Simulation summary

r²SCAN-L gives neutral antisite Si on the Ge sublattice (Si$_{\mathrm{Ge}}$) (site 1 of 7) in Ge$_7$Si$_4$Sn (Pm, monoclinic) (24-atom supercell, referenced to the pure elements) (remark: doubtful: it includes the strain energy of another functional's geometry) an energy of formation of 0.07 eV.

r²SCAN+D3(BJ)-ATM predicts that a neutral Ba vacancy (7-fold site) in Ba4BiI5 (Immm) (30-atom cell, from the pure elements) has an energy of formation of 4.58 eV.

PET-MAD-S 1.6 (machine-learned potential) predicts that a neutral C vacancy in Sc4C2F (R-3m) (28-atom cell, from the pure elements) has an energy of formation of 2.74 eV.

LDA gives the neutral Al vacancy (V$_{\mathrm{Al}}$) in Al$_2$As$_4$Ba$_2$Mg (C2/m, monoclinic) (36-atom supercell, referenced to the pure elements) (remark: doubtful: it includes the strain energy of another functional's geometry) an energy of formation of 2.01 eV.

PBEsol gives neutral antisite Ge on the Mo sublattice (Ge$_{\mathrm{Mo}}$) (next to 2 Ti) in Ge$_2$Mo$_5$Ti (P-4m2, tetragonal) (32-atom supercell, referenced to the pure elements) an energy of formation of 1.51 eV.

optB88-vdW predicts that a neutral Se vacancy in Pt2S2SeTe (P2/m) (24-atom cell, from the pure elements) (remark: doubtful: it includes the strain energy of another functional's geometry) has an energy of formation of 1.73 eV.

WC predicts that the neutral La vacancy (V$_{\mathrm{La}}$) (next to 2 S, 1 Sb and 3 Se) in La$_4$SSbSe$_2$ (Imma, orthorhombic) (32-atom supercell, referenced to the pure elements) (remark: doubtful: it includes the strain energy of another functional's geometry) has an energy of formation of 2.87 eV.

AM05 gives the neutral Pd vacancy (V$_{\mathrm{Pd}}$) in InPd$_2$Zr$_3$ (P4/mmm, tetragonal) (24-atom supercell, referenced to the pure elements) (remark: doubtful: it includes the strain energy of another functional's geometry) an energy of formation of 2.69 eV.

PBEsol predicts that the neutral As vacancy (V$_{\mathrm{As}}$) (site 3 of 4) in As$_2$Ga$_3$P (Pm, monoclinic) (24-atom supercell, referenced to the pure elements) has an energy of formation of 2.91 eV.

PET-OMat-S (machine-learned potential) gives neutral interstitial Ag (Ag$_{\mathrm{i}}$) in AgCa$_5$ (C2/m, monoclinic) (supercell of 36 atoms, under silver-rich conditions) an energy of formation of -0.34 eV.

HSE06 predicts that the neutral Zn vacancy (V$_{\mathrm{Zn}}$) (site 1 of 4) in Cd$_2$SeTe$_5$Zn$_4$ (P1, triclinic) (24-atom supercell, referenced to the pure elements) (remark: doubtful: it includes the strain energy of another functional's geometry) has an energy of formation of 3.21 eV.

PET-OMat-S+D3(BJ) (machine-learned potential) predicts that the neutral Cs vacancy (V$_{\mathrm{Cs}}$) (site 2 of 2) in As$_2$Cs$_2$LiNa$_3$ (Pm, monoclinic) (32-atom supercell, referenced to the pure elements) has an energy of formation of 1.41 eV.

HSE06 predicts that neutral antisite Cu on the Al sublattice (Cu$_{\mathrm{Al}}$) in AlCu$_2$Pt (C2/m, monoclinic) (36-atom supercell, referenced to the pure elements) (remark: doubtful: it includes the strain energy of another functional's geometry) has an energy of formation of 1.10 eV.

r2SCAN predicts that the neutral Mo vacancy (V$_{\mathrm{Mo}}$) (next to 3 C and 3 N) in C$_2$Mo$_3$N$_2$Ti (P-6m2, hexagonal) (32-atom supercell, referenced to the pure elements) has an energy of formation of 2.33 eV.

HSE06 predicts that a neutral As vacancy (site 2 of 3) in In8P5As3 (P3m1) (48-atom cell, from the pure elements) (remark: doubtful: it includes the strain energy of another functional's geometry) has an energy of formation of 2.96 eV.

r2SCAN predicts that the neutral S vacancy (Vac$_{\mathrm{S}}$) (site 2 of 7) in S$_7$SeVW$_3$ (Pm, monoclinic) (24-atom supercell, referenced to the pure elements) (remark: doubtful: it includes the strain energy of another functional's geometry) has an energy of formation of 3.24 eV.

PBEsol gives neutral interstitial Ti (Ti$_{\mathrm{i}}$) in InS$_6$Ti$_3$ (R-3, rhombohedral) (40-atom supercell, referenced to the pure elements) an energy of formation of -1.05 eV.

r2SCAN gives the neutral Sc vacancy (V$_{\mathrm{Sc}}$) in Ga$_2$LaNi$_2$Sc (P-3m1, trigonal) (24-atom supercell, referenced to the pure elements) an energy of formation of 2.87 eV.

r2SCAN gives a neutral Al-on-Co antisite in YCoAl5 (P4/mmm) (28-atom cell, from the pure elements) an energy of formation of 2.42 eV.

PET-MAD-S 1.6 (machine-learned potential) gives the neutral Mo vacancy (V$_{\mathrm{Mo}}$) (site 3 of 3) in Mo$_3$NbS$_2$Se$_6$ (P3m1, trigonal) (36-atom supercell, referenced to the pure elements) (remark: doubtful: it includes the strain energy of another functional's geometry) an energy of formation of 5.42 eV.

HSE06 predicts that a neutral Ge vacancy (site 2 of 3) in IrGe2 (C2/m) (36-atom cell, Ge-rich) (remark: doubtful: it includes the strain energy of another functional's geometry) has an energy of formation of 2.05 eV.

r²SCAN+D4 gives the neutral S vacancy (V$_{\mathrm{S}}$) (site 2 of 4) in B$_2$CaS$_4$ (Cc, monoclinic) (42-atom supercell, referenced to the pure elements) (remark: doubtful: it includes the strain energy of another functional's geometry) an energy of formation of 3.43 eV.

r²SCAN+rVV10 gives the neutral S vacancy (V$_{\mathrm{S}}$) (site 1 of 2) in Hf$_3$S$_4$Se$_2$ (P31m, trigonal) (27-atom supercell, referenced to the pure elements) (remark: doubtful: it includes the strain energy of another functional's geometry) an energy of formation of 4.57 eV.

PET-OMat-S (machine-learned potential) predicts that the neutral Hf vacancy (V$_{\mathrm{Hf}}$) (site 2 of 2) in Hf$_2$InN (R3m, rhombohedral) (28-atom supercell, referenced to the pure elements) has an energy of formation of 2.47 eV.